Relaxed structures from a DFT study of the etch step (*NH)2(*O)Si(OH) + HF(g) → (*NH)2SiF(OH) + *OH (HF breaking the Si-O back bond) on amorphous Si2N2O with 1.7 NH2, 3.4 OH and 3.4 NH per nm²

They can include metastable forms, forms that only their symmetry keeps from distorting, and reference structures, such as a clean host or a free molecule. Many lattices were held, and may come from another functional. Learned potentials proposed many of the starting structures, and made any amorphous part.

A slab (1 F, 25 H, 38 N, 18 O and 35 Si atoms), relaxed in r2SCAN+rVV10 with the first 43 atoms held:
117
Lattice="10.922 0 0 0.0679 10.7905 0 0 0 25" pbc="T T F"
H 0.708 9.594 6
H 10.115 7.177 6.79
N 0.896 10.101 6.853
H 7.609 5.787 6.981
H 4.85 7.588 7.139
H 3.106 3.447 7.18
H 0.412 4.178 7.151
H 6.426 8.573 7.28
H 3.903 5.499 7.486
H 7.761 3.693 7.649
O 9.733 1.228 7.785
H 4.053 0.94 7.923
N 7.094 8.241 7.956
Si 10.594 10.637 7.956
N 2.712 3.195 8.079
Si 4.576 6.609 8.206
Si 7.427 6.565 8.23
Si 10.137 7.73 8.165
N 9.49 9.339 8.226
N 7.232 0.273 8.261
Si 1.631 9.395 8.302
H 3.095 9.39 8.338
N 7.762 3.069 8.437
Si 1.142 3.917 8.402
H 6.286 0.528 8.525
Si 8.35 1.501 8.583
N 0.922 7.84 8.628
Si 3.59 1.934 8.909
Si 7.85 9.495 8.861
N 6.018 6.035 9.082
N 8.939 6.819 9.06
N 0.775 10.541 9.269
N 3.588 7.161 9.469
O 0.424 2.97 9.571
N 1.164 5.246 9.554
Si 1.85 6.815 9.665
O 4.874 2.335 9.835
O 2.588 1.441 10.069
Si 8.107 3.356 10.133
N 8.503 1.684 10.305
N 9.365 4.446 10.44
Si 9.002 6.091 10.548
Si 0.161 4.258 10.594
Si 1.459 0.44 10.614
N 7.653 9.653 10.613
Si 6.161 5.46 10.724
N 6.687 3.826 10.952
Si 3.831 7.202 11.181
Si 7.768 0.532 11.252
Si 5.579 2.544 11.282
O 10.33 6.622 11.289
N 2.103 7.262 11.346
O 2.441 10.031 11.289
N 7.515 6.313 11.373
O 4.798 5.909 11.511
N 0.449 1.052 11.903
N 6.269 1.091 11.96
Si 1.797 8.774 12.089
N 0.13 9.112 12.105
O 4.383 8.384 12.155
O 4.6 3.309 12.276
N 0.408 4.034 12.332
Si 7.949 9.219 12.334
N 8.799 10.731 12.533
Si 10.405 7.643 12.562
Si 10.465 10.629 12.69
Si 0.841 2.442 12.88
Si 7.975 6.419 13.016
N 8.805 7.915 12.975
N 2.446 2.312 13.379
N 6.625 9.346 13.438
Si 5.917 0.196 13.465
H 4.088 5.545 13.487
Si 3.723 3.411 13.612
Si 10.721 5.082 13.713
N 8.954 5.165 13.731
N 0.345 6.731 13.701
N 2.303 8.647 13.742
Si 3.967 8.994 13.678
N 4.297 10.702 13.778
O 3.43 4.972 13.907
O 10.895 2.171 14.265
N 6.828 6.449 14.262
O 10.699 10.511 14.323
Si 3.25 1.181 14.442
O 6.626 1.035 14.686
Si 6.435 8.1 14.712
Si 1.334 7.645 14.788
N 4.392 2.441 14.868
O 6.743 3.76 14.902
Si 7.701 5.069 14.972
N 4.754 8.192 14.953
Si 0.334 0.91 15.241
N 0.393 4.569 15.235
Si 6.014 2.377 15.39
H 4.262 7.396 15.353
H 10.783 9.171 15.389
N 2.011 0.686 15.516
H 0.055 3.648 15.488
O 0.421 8.513 15.832
N 2.177 6.645 15.907
O 7.328 8.495 16.021
H 2.277 10.739 16.184
Si 1.497 5.159 16.382
H 7.732 7.743 16.474
N 8.251 5.312 16.561
H 9.553 0.915 16.671
O 10.509 1.033 16.673
F 2.605 4.043 16.664
H 9.222 5.566 16.704
H 2.359 7.201 16.741
N 6.323 2.196 17.061
H 7.965 4.638 17.26
H 6.317 1.247 17.412
H 5.819 2.791 17.704
O 0.777 5.369 17.843
H 0.827 4.631 18.456

A slab (1 F, 25 H, 38 N, 18 O and 35 Si atoms), relaxed in r2SCAN+rVV10 with the first 43 atoms held:
117
Lattice="10.922 0 0 0.0679 10.7905 0 0 0 25" pbc="T T F"
H 0.708 9.594 6
H 10.115 7.177 6.79
N 0.896 10.101 6.853
H 7.609 5.787 6.981
H 4.85 7.588 7.139
H 3.106 3.447 7.18
H 0.412 4.178 7.151
H 6.426 8.573 7.28
H 3.903 5.499 7.486
H 7.761 3.693 7.649
O 9.733 1.228 7.785
H 4.053 0.94 7.923
N 7.094 8.241 7.956
Si 10.594 10.637 7.956
N 2.712 3.195 8.079
Si 4.576 6.609 8.206
Si 7.427 6.565 8.23
Si 10.137 7.73 8.165
N 9.49 9.339 8.226
N 7.232 0.273 8.261
Si 1.631 9.395 8.302
H 3.095 9.39 8.338
N 7.762 3.069 8.437
Si 1.142 3.917 8.402
H 6.286 0.528 8.525
Si 8.35 1.501 8.583
N 0.922 7.84 8.628
Si 3.59 1.934 8.909
Si 7.85 9.495 8.861
N 6.018 6.035 9.082
N 8.939 6.819 9.06
N 0.775 10.541 9.269
N 3.588 7.161 9.469
O 0.424 2.97 9.571
N 1.164 5.246 9.554
Si 1.85 6.815 9.665
O 4.874 2.335 9.835
O 2.588 1.441 10.069
Si 8.107 3.356 10.133
N 8.503 1.684 10.305
N 9.365 4.446 10.44
Si 9.002 6.091 10.548
Si 0.161 4.258 10.594
Si 1.457 0.439 10.609
N 7.655 9.662 10.612
Si 6.161 5.465 10.728
N 6.687 3.828 10.954
Si 3.832 7.175 11.187
Si 7.769 0.541 11.262
Si 5.564 2.57 11.291
O 10.332 6.617 11.291
N 2.102 7.257 11.346
O 2.447 10.033 11.274
N 7.519 6.309 11.392
O 4.795 5.889 11.499
N 0.43 1.041 11.885
N 6.271 1.117 11.983
O 4.399 8.369 12.137
Si 1.804 8.778 12.075
N 0.133 9.111 12.09
O 4.583 3.377 12.28
N 0.437 4.022 12.311
Si 7.962 9.208 12.316
N 8.798 10.727 12.542
Si 10.419 7.642 12.561
Si 10.467 10.618 12.692
Si 0.837 2.419 12.862
Si 7.999 6.405 13.035
N 8.816 7.91 12.982
N 2.454 2.223 13.319
N 6.631 9.326 13.405
Si 5.921 0.172 13.455
Si 3.678 3.37 13.593
Si 10.77 5.077 13.693
N 9.012 5.159 13.716
N 0.374 6.746 13.696
N 2.321 8.67 13.721
Si 3.994 8.966 13.656
N 4.311 10.675 13.746
O 3.182 4.812 14.115
O 10.904 2.158 14.254
N 6.887 6.417 14.334
O 10.717 10.485 14.324
Si 3.252 1.124 14.403
O 6.6 0.958 14.741
Si 6.473 8.101 14.707
N 4.392 2.413 14.847
O 6.83 3.675 14.757
Si 1.384 7.664 14.782
N 4.799 8.197 14.941
Si 7.804 4.971 14.964
N 0.61 4.575 15.132
Si 0.346 0.901 15.231
Si 6.037 2.373 15.347
H 5.474 5.733 15.331
N 2.027 0.663 15.503
Si 2.241 4.994 15.477
H 4.252 7.516 15.468
H 10.814 9.114 15.502
H 0.28 3.742 15.593
N 2.354 6.667 15.784
O 0.517 8.486 15.896
O 7.422 8.496 15.977
H 7.502 9.442 16.134
F 5.152 5.446 16.177
H 2.285 10.71 16.168
H 3.407 3.439 16.506
N 8.432 4.954 16.514
O 10.539 1.025 16.67
H 9.594 1.208 16.671
O 2.701 4.065 16.724
H 9.091 5.648 16.831
H 2.23 6.91 16.762
N 6.322 2.341 17.032
H 8.005 4.432 17.262
H 6.095 1.494 17.535
H 5.984 3.138 17.559

A slab (1 F, 25 H, 38 N, 18 O and 35 Si atoms), relaxed in r2SCAN+rVV10 with the first 43 atoms held:
117
Lattice="10.922 0 0 0.0679 10.7905 0 0 0 25" pbc="T T F"
H 0.708 9.594 6
H 10.115 7.177 6.79
N 0.896 10.101 6.853
H 7.609 5.787 6.981
H 4.85 7.588 7.139
H 3.106 3.447 7.18
H 0.412 4.178 7.151
H 6.426 8.573 7.28
H 3.903 5.499 7.486
H 7.761 3.693 7.649
O 9.733 1.228 7.785
H 4.053 0.94 7.923
N 7.094 8.241 7.956
Si 10.594 10.637 7.956
N 2.712 3.195 8.079
Si 4.576 6.609 8.206
Si 7.427 6.565 8.23
Si 10.137 7.73 8.165
N 9.49 9.339 8.226
N 7.232 0.273 8.261
Si 1.631 9.395 8.302
H 3.095 9.39 8.338
N 7.762 3.069 8.437
Si 1.142 3.917 8.402
H 6.286 0.528 8.525
Si 8.35 1.501 8.583
N 0.922 7.84 8.628
Si 3.59 1.934 8.909
Si 7.85 9.495 8.861
N 6.018 6.035 9.082
N 8.939 6.819 9.06
N 0.775 10.541 9.269
N 3.588 7.161 9.469
O 0.424 2.97 9.571
N 1.164 5.246 9.554
Si 1.85 6.815 9.665
O 4.874 2.335 9.835
O 2.588 1.441 10.069
Si 8.107 3.356 10.133
N 8.503 1.684 10.305
N 9.365 4.446 10.44
Si 9.002 6.091 10.548
Si 0.161 4.258 10.594
Si 1.457 0.44 10.607
N 7.653 9.656 10.614
Si 6.162 5.464 10.728
N 6.687 3.827 10.955
Si 3.833 7.175 11.19
Si 7.766 0.535 11.254
Si 5.572 2.561 11.287
O 10.336 6.603 11.296
N 2.102 7.253 11.348
O 2.449 10.034 11.269
N 7.523 6.307 11.383
O 4.794 5.887 11.496
N 0.428 1.041 11.882
N 6.265 1.104 11.96
O 4.388 8.37 12.148
Si 1.802 8.779 12.064
N 0.131 9.104 12.067
O 4.598 3.355 12.294
N 0.409 4.021 12.328
Si 7.952 9.215 12.331
N 8.798 10.731 12.537
Si 10.415 7.641 12.553
Si 10.464 10.61 12.674
Si 0.821 2.417 12.866
Si 7.987 6.415 13.029
N 8.816 7.914 12.973
N 2.441 2.236 13.326
N 6.629 9.346 13.429
Si 5.917 0.19 13.453
Si 3.675 3.375 13.589
Si 10.732 5.076 13.715
N 0.356 6.744 13.71
N 2.303 8.686 13.717
Si 3.981 8.984 13.663
N 4.3 10.696 13.749
N 8.971 5.165 13.779
O 3.17 4.836 14.064
O 10.893 2.146 14.265
N 6.826 6.451 14.253
O 10.734 10.461 14.299
Si 3.237 1.135 14.415
O 6.585 1.043 14.684
Si 6.441 8.101 14.714
Si 1.366 7.688 14.773
N 4.345 2.442 14.894
O 6.732 3.762 14.901
Si 7.676 5.086 14.992
N 4.771 8.237 14.963
Si 0.323 0.87 15.228
N 0.616 4.565 15.157
Si 6.005 2.387 15.4
Si 2.247 5.039 15.418
H 4.253 7.497 15.431
N 2.009 0.691 15.525
H 0.358 3.656 15.515
H 10.759 9.08 15.547
N 2.35 6.69 15.775
O 0.502 8.479 15.913
O 7.368 8.473 16.005
H 2.282 10.768 16.219
H 3.315 3.34 16.33
H 7.793 7.7 16.408
N 8.263 5.407 16.554
H 9.535 0.888 16.657
O 10.496 0.956 16.658
O 2.925 4.183 16.659
H 9.265 5.422 16.69
H 2.187 6.917 16.752
N 6.301 2.21 17.061
H 4.33 4.818 17.14
F 5.229 5.092 17.339
H 7.781 5.033 17.359
H 6.185 1.306 17.495
H 6.066 2.962 17.692

A slab (1 F, 25 H, 38 N, 18 O and 35 Si atoms), relaxed in r2SCAN+rVV10 with the first 43 atoms held:
117
Lattice="10.922 0 0 0.0679 10.7905 0 0 0 25" pbc="T T F"
H 0.708 9.594 6
H 10.115 7.177 6.79
N 0.896 10.101 6.853
H 7.608 5.787 6.981
H 4.85 7.588 7.139
H 3.106 3.447 7.18
H 0.412 4.178 7.15
H 6.426 8.573 7.28
H 3.903 5.499 7.486
H 7.761 3.693 7.649
O 9.733 1.228 7.785
H 4.053 0.94 7.923
N 7.094 8.241 7.956
Si 10.594 10.637 7.956
N 2.712 3.195 8.079
Si 4.576 6.609 8.206
Si 7.427 6.565 8.23
Si 10.137 7.73 8.165
N 9.49 9.339 8.226
N 7.232 0.273 8.261
Si 1.631 9.395 8.302
H 3.095 9.39 8.338
N 7.762 3.068 8.436
Si 1.142 3.917 8.402
H 6.286 0.528 8.525
Si 8.35 1.5 8.583
N 0.922 7.84 8.628
Si 3.59 1.934 8.909
Si 7.85 9.495 8.861
N 6.018 6.035 9.082
N 8.939 6.819 9.06
N 0.775 10.541 9.269
N 3.588 7.161 9.469
O 0.424 2.97 9.571
N 1.164 5.246 9.554
Si 1.85 6.815 9.665
O 4.874 2.335 9.835
O 2.588 1.441 10.069
Si 8.107 3.356 10.133
N 8.503 1.684 10.304
N 9.365 4.446 10.44
Si 9.002 6.091 10.548
Si 0.161 4.258 10.594
Si 1.461 0.438 10.61
N 7.657 9.662 10.616
Si 6.161 5.458 10.72
N 6.689 3.825 10.953
Si 3.836 7.167 11.192
Si 7.772 0.54 11.257
Si 5.572 2.556 11.286
O 10.332 6.612 11.295
N 2.1 7.245 11.349
O 2.448 10.027 11.277
N 7.514 6.317 11.37
O 4.8 5.886 11.487
N 0.452 1.038 11.902
N 6.272 1.102 11.962
O 4.39 8.377 12.142
Si 1.802 8.765 12.062
N 0.135 9.099 12.093
O 4.59 3.304 12.287
N 0.385 4.021 12.342
Si 7.955 9.231 12.329
N 8.811 10.738 12.537
Si 10.399 7.638 12.56
Si 10.475 10.613 12.691
Si 0.835 2.427 12.88
Si 7.959 6.433 13.014
N 8.803 7.923 12.969
N 2.44 2.307 13.369
N 6.635 9.378 13.438
Si 5.917 0.22 13.464
Si 3.699 3.447 13.61
Si 10.673 5.059 13.714
N 8.919 5.171 13.732
N 0.317 6.719 13.719
N 2.318 8.642 13.717
Si 3.985 8.999 13.655
O 3.44 5.011 13.824
N 4.301 10.709 13.792
O 10.884 2.129 14.261
N 6.835 6.496 14.277
O 10.731 10.453 14.324
Si 3.243 1.197 14.444
H 3.009 5.391 14.625
O 6.597 1.071 14.692
Si 1.386 7.618 14.73
Si 6.445 8.142 14.704
N 4.35 2.483 14.897
O 6.702 3.789 14.869
N 4.748 8.177 14.944
Si 7.662 5.094 14.981
H 4.394 7.229 15.049
Si 0.334 0.874 15.24
N 0.331 4.523 15.238
Si 5.986 2.417 15.391
N 2.012 0.687 15.522
H 0.074 3.572 15.467
H 10.882 9.131 15.462
N 2.208 6.469 15.748
O 0.537 8.46 15.87
O 7.331 8.581 16.009
H 2.301 10.772 16.217
H 2.807 6.929 16.43
Si 1.074 5.383 16.49
N 8.13 5.284 16.598
H 7.565 7.842 16.585
H 9.538 0.879 16.651
O 10.498 0.962 16.667
H 9.043 5.657 16.843
N 6.316 2.251 17.06
H 7.892 4.522 17.221
H 10.935 7.149 17.209
H 6.348 1.306 17.418
F 1.837 4.356 17.423
O 0.054 6.21 17.464
H 5.81 2.837 17.711

A slab (1 F, 25 H, 38 N, 18 O and 35 Si atoms), relaxed in r2SCAN+rVV10 with the first 43 atoms held:
117
Lattice="10.922 0 0 0.0679 10.7905 0 0 0 25" pbc="T T F"
H 0.708 9.594 6
H 10.115 7.177 6.79
N 0.896 10.101 6.853
H 7.609 5.787 6.981
H 4.85 7.588 7.139
H 3.106 3.447 7.18
H 0.412 4.178 7.151
H 6.426 8.573 7.28
H 3.903 5.499 7.486
H 7.761 3.693 7.649
O 9.733 1.228 7.785
H 4.053 0.94 7.923
N 7.094 8.241 7.956
Si 10.594 10.637 7.956
N 2.712 3.195 8.079
Si 4.576 6.609 8.206
Si 7.427 6.565 8.23
Si 10.137 7.73 8.165
N 9.49 9.339 8.226
N 7.232 0.273 8.261
Si 1.631 9.395 8.302
H 3.095 9.39 8.338
N 7.762 3.069 8.437
Si 1.142 3.917 8.402
H 6.286 0.528 8.525
Si 8.35 1.501 8.583
N 0.922 7.84 8.628
Si 3.59 1.934 8.909
Si 7.85 9.495 8.861
N 6.018 6.035 9.082
N 8.939 6.819 9.06
N 0.775 10.541 9.269
N 3.588 7.161 9.469
O 0.424 2.97 9.571
N 1.164 5.246 9.554
Si 1.85 6.815 9.665
O 4.874 2.335 9.835
O 2.588 1.441 10.069
Si 8.107 3.356 10.133
N 8.503 1.684 10.305
N 9.365 4.446 10.44
Si 9.002 6.091 10.548
Si 0.161 4.258 10.594
Si 1.454 0.441 10.61
N 7.656 9.661 10.611
Si 6.163 5.466 10.729
N 6.688 3.829 10.954
Si 3.832 7.171 11.188
Si 7.775 0.538 11.259
Si 5.57 2.569 11.285
O 10.336 6.608 11.292
N 2.102 7.254 11.347
O 2.447 10.034 11.272
N 7.523 6.308 11.391
O 4.793 5.884 11.496
N 0.424 1.039 11.887
N 6.274 1.116 11.972
O 4.396 8.364 12.141
Si 1.801 8.778 12.067
N 0.132 9.105 12.076
O 4.594 3.367 12.287
N 0.408 4.02 12.325
Si 7.965 9.207 12.315
N 8.8 10.726 12.541
Si 10.422 7.637 12.557
Si 10.469 10.61 12.693
Si 0.812 2.418 12.872
Si 8.001 6.409 13.035
N 8.822 7.912 12.973
N 2.44 2.232 13.302
Si 5.918 0.17 13.433
N 6.632 9.335 13.403
Si 3.657 3.381 13.574
Si 10.735 5.073 13.723
N 0.361 6.74 13.708
N 2.311 8.67 13.715
Si 3.982 8.971 13.654
N 4.308 10.682 13.722
N 8.974 5.156 13.771
O 3.173 4.828 14.088
O 10.896 2.145 14.274
N 6.855 6.458 14.285
O 10.728 10.466 14.316
Si 3.235 1.118 14.371
O 6.585 0.979 14.719
Si 6.446 8.104 14.694
N 4.359 2.424 14.848
O 6.82 3.696 14.84
Si 1.376 7.669 14.781
Si 7.688 5.083 15.006
N 4.779 8.23 14.958
N 0.62 4.561 15.146
Si 0.334 0.877 15.249
Si 6.001 2.381 15.3
H 4.251 7.485 15.413
N 2.033 0.649 15.475
Si 2.249 5.012 15.458
H 10.802 9.101 15.545
H 0.311 3.711 15.592
N 2.363 6.676 15.781
O 0.527 8.482 15.913
O 7.408 8.468 15.971
H 7.603 9.402 16.098
H 2.301 10.704 16.146
H 3.303 3.337 16.402
N 8.034 5.298 16.639
O 10.584 0.922 16.696
O 2.844 4.141 16.696
H 2.2 6.908 16.756
H 9.803 1.467 16.925
H 8.381 6.207 16.92
N 6.242 2.298 17.042
H 8.471 4.545 17.158
H 7.627 2.365 17.288
F 8.659 2.512 17.434
H 5.851 1.471 17.484
H 5.872 3.113 17.53

A slab (24 H, 38 N, 18 O and 35 Si atoms), relaxed in r2SCAN+rVV10 with the first 43 atoms held:
115
Lattice="10.922 0 0 0.0679 10.7905 0 0 0 25" pbc="T T F"
H 0.708 9.594 6
H 10.115 7.177 6.79
N 0.896 10.101 6.853
H 7.609 5.787 6.981
H 4.85 7.588 7.139
H 3.106 3.447 7.18
H 0.412 4.178 7.151
H 6.426 8.573 7.28
H 3.903 5.499 7.486
H 7.761 3.693 7.649
O 9.733 1.228 7.785
H 4.053 0.94 7.923
N 7.094 8.241 7.956
Si 10.594 10.637 7.956
N 2.712 3.195 8.079
Si 4.576 6.609 8.206
Si 7.427 6.565 8.23
Si 10.137 7.73 8.165
N 9.49 9.339 8.226
N 7.232 0.273 8.261
Si 1.631 9.395 8.302
H 3.095 9.39 8.338
N 7.762 3.069 8.437
Si 1.142 3.917 8.402
H 6.286 0.528 8.525
Si 8.35 1.501 8.583
N 0.922 7.84 8.628
Si 3.59 1.934 8.909
Si 7.85 9.495 8.861
N 6.018 6.035 9.082
N 8.939 6.819 9.06
N 0.775 10.541 9.269
N 3.588 7.161 9.469
O 0.424 2.97 9.571
N 1.164 5.246 9.554
Si 1.85 6.815 9.665
O 4.874 2.335 9.835
O 2.588 1.441 10.069
Si 8.107 3.356 10.133
N 8.503 1.684 10.305
N 9.365 4.446 10.44
Si 9.002 6.091 10.548
Si 0.161 4.258 10.594
Si 1.458 0.439 10.608
N 7.654 9.66 10.61
Si 6.164 5.466 10.729
N 6.688 3.828 10.954
Si 3.831 7.17 11.188
Si 7.768 0.538 11.257
Si 5.568 2.567 11.288
O 10.336 6.609 11.291
N 2.1 7.253 11.347
O 2.45 10.031 11.269
N 7.523 6.309 11.392
O 4.795 5.886 11.497
N 0.434 1.039 11.888
N 6.268 1.111 11.971
O 4.388 8.365 12.143
Si 1.803 8.778 12.067
N 0.133 9.108 12.078
O 4.594 3.363 12.292
N 0.418 4.022 12.321
Si 7.959 9.208 12.315
N 8.797 10.727 12.538
Si 10.422 7.639 12.556
Si 10.465 10.613 12.684
Si 0.831 2.422 12.865
Si 8.007 6.412 13.035
N 8.823 7.915 12.973
N 2.449 2.235 13.329
Si 5.912 0.17 13.44
N 6.623 9.329 13.399
Si 3.684 3.372 13.6
Si 10.74 5.072 13.719
N 0.36 6.741 13.707
N 2.305 8.673 13.718
Si 3.977 8.971 13.658
N 4.299 10.679 13.739
N 8.979 5.153 13.763
O 3.197 4.823 14.106
O 10.897 2.149 14.257
N 6.866 6.456 14.29
O 10.712 10.471 14.317
Si 3.243 1.125 14.404
O 6.589 0.962 14.719
Si 6.44 8.097 14.692
O 6.805 3.686 14.804
Si 1.374 7.667 14.78
N 4.38 2.411 14.869
Si 7.681 5.054 14.983
N 4.773 8.217 14.955
N 0.626 4.561 15.143
Si 0.334 0.884 15.226
Si 6.033 2.362 15.359
H 4.245 7.47 15.406
N 2.016 0.664 15.507
Si 2.257 5.008 15.463
H 10.788 9.088 15.52
H 0.337 3.692 15.564
N 2.358 6.676 15.781
O 0.516 8.484 15.907
O 7.393 8.478 15.973
H 7.44 9.419 16.169
H 2.276 10.704 16.164
H 3.376 3.386 16.444
H 9.552 1.035 16.65
N 8.049 5.234 16.622
O 10.514 1.006 16.661
O 2.828 4.142 16.712
H 2.208 6.909 16.758
H 8.501 6.091 16.912
N 6.363 2.286 17.032
H 8.389 4.442 17.149
H 6.026 1.496 17.564
H 6.248 3.135 17.572
